Computed values

| formula | symmetry | case | theory | ionization potential [eV] |
|---|---|---|---|---|
| BeCr2S4 | Fd-3m | (100) surface | r2SCAN | 5.81 |